First-principles data

bond scission of adsorbed MoO₂Br₂ that gives MoOBr₂* and O* on molybdenum (110) by harmonic transition-state theory on r2SCAN+rVV10//rev-vdW-DF2 (remark: the same calculation in rev-vdW-DF2 missed its lab check on barriers; it probably has a faster way to split; further bonds break past the saddle) -> log10 of the forward rate coefficient in s⁻¹ at 200 °C 9.1, log10 of the forward rate coefficient in s⁻¹ at 300 °C 9.7, log10 of the forward rate coefficient in s⁻¹ at 400 °C 10.2, log10 of the reverse rate constant in s⁻¹ at 300 °C, per site at unit coverages 7.7, log10 of the fraction of gas-phase collisions with the surface that lead to reaction at 300 °C 0.0
reaction cyclo[C(CH(CH3)2)CHCH2C(CH3)CHCH]* → cymene* + H* on Ru(10-11), cymene: p-cymene by harmonic transition-state theory on RPBE//rev-vdW-DF2 (remark: the saddle is mainly another motion than the bond's breaking) -> log10 of the forward rate coefficient in s⁻¹ at 200 °C 9.5, log10 of the forward rate coefficient in s⁻¹ at 300 °C 10.1, log10 of the forward rate coefficient in s⁻¹ at 400 °C 10.6, log10 of the reverse rate constant in s⁻¹ at 300 °C, per site at unit coverages 2.2